DFT results

Compound & Space group & Functional & Remark & Highest zone-center phonon [cm⁻¹] \\
\hline
H2 Se1 Sr2 & I4/mmm & PET-OMAD-S (machine-learned potential) & without LO-TO splitting & 935 \\